DFT results

PBEsol run on EuZn3In in I4mm finished: density of states within about 0.2 eV of the Fermi energy = 1.346 states/eV per atom, spin polarization P close to the Fermi level = 65.44 %, G_VRH = 19.19 GPa, Hill Young's modulus E_H = 52.11 GPa, elastic constant C11 = 85.91 GPa, elastic constant C12 = 40.46 GPa
DSH run on RbKAuAs in P2_1/m, -2.25% biaxial strain in the (010) plane finished: calculated VBM–CBM gap = 2.03 eV
HSE06 run on NaRb2N in C2 finished: calculated VBM–CBM gap = 0.00 eV
PBEsol run on TaMnIrAl in F-43m finished: enthalpy of formation = -0.58 eV atom⁻¹
Stillinger-Weber (force field) run on Zn5STe4 in I-4 finished: G_VRH = 26.68 GPa, Hill Young's modulus E_H = 70.97 GPa, elastic constant C11 = 104.4 GPa, elastic constant C12 = 53.78 GPa, elastic constant C13 = 54.38 GPa, elastic constant C33 = 94.25 GPa
PET-OMat-S (machine-learned potential) run on MoRuIrO6 in P3m1, +1% biaxial strain in the (0001) plane finished: atomic volume = 10.1 A^3/atom
r²SCAN run on CrB-type VB finished: enthalpy of formation = -0.91 eV atom⁻¹; vs measured: formation enthalpy -138.49 kJ/mol (298 K)
r²SCAN run on Ti2TaAl5 in Pmm2 finished: atomic volume = 15.9 A^3/atom
r²SCAN run on LaLuZrGa2 in I-4m2, at 8 GPa (remark: without LO-TO splitting) finished: maximum zone-center phonon frequency (no LO-TO splitting) = 250 cm^-1
HSE06 run on ScLu2TaO7 in Cmcm finished: m_e* = 1.01 m₀
HSE06 run on Ba2Mg2Sb2O in P63/mmc finished: calculated minimum direct energy gap = 2.032 eV
r²SCAN run on ZrTaV2Ge2 in P4mm finished: density of states within about 0.2 eV of the Fermi energy = 0.379 states/eV per atom
DD-r2SCANH+SOC run on BaYCuSe3 in Cmcm, -1% biaxial strain in the (001) plane finished: calculated VBM–CBM gap = 1.99 eV
PET-OMat-S+D3(BJ) (machine-learned potential) run on ordered In0.75Ga0.25Se0.5S0.5 in R3m finished: frequency of the lowest Γ-point optical mode (negative values denote imaginary frequencies) = 19.34 cm^-1
LDA run on Zr2S in P6_3/mmc, +0.75% uniaxial strain along [0001] (remark: without LO-TO splitting) finished: maximum zone-center phonon frequency (no LO-TO splitting) = 331 cm^-1
HISS run on hexagonal InGaO3 in P63/mmc finished: calculated VBM–CBM gap = 4.35 eV; vs measured: InGaO3 (β-Ga2O3 type, C2/m): band gap 3.3 eV (approximate)